| Formula | Space group | Case | Theory | Remark | Surface energy γ [J/m²] |
|---|---|---|---|---|---|
| (110) MgTi2Zr3 surface | #123 | 4.3 Å thin film | HSE | doubtful: it includes the strain energy of another functional's geometry | 1.4 |
| SrS3 | P-421m | (100) surface, 16.6 Å film | DFT-LDA | doubtful: it includes the strain energy of another functional's geometry | 0.5 |
| La2OS2 | Cmc21 | (010) surface, 15.3 Å film | SevenNet-l3i5 (machine-learned potential) | - | 0.8 |
| BaSn3 | P63/mmc | (0001) surface, 10.8 Å film | PET-OMAD-S (machine-learned potential) | - | 0.4 |
| (11-20) AlAsInSb surface | #160 | 10.8 Å thin film | r²SCAN | - | 0.5 |
| (010) Cd3HgS3Se surface | #8 | 10.4 Å thin film | r²SCAN+D4 | doubtful: it includes the strain energy of another functional's geometry | 0.4 |
| (100) InPd2Ti2 surface | #127 | 7.4 Å thin film | SOGGA | doubtful: it includes the strain energy of another functional's geometry | 2.0 |
| (11-20) Ca4MgTe5 surface | #166 | 8.8 Å thin film | r²SCAN | - | 0.6 |
| (110) AgCu2 surface | #139 | 9.6 Å thin film | SevenNet-l3i5 (machine-learned potential) | - | 1.1 |
| La5NS4 | R-3m | (010) surface, 7.9 Å film | r²SCAN+D3(BJ) | - | 1.3 |
| Nb5Pt4Cu | P4/mmm | (110) surface, 3.9 Å film | GGA-PBEsol | - | 2.5 |
| (100) PtZn3 surface | #139 | 9.3 Å thin film | HSE | doubtful: it includes the strain energy of another functional's geometry | 1.4 |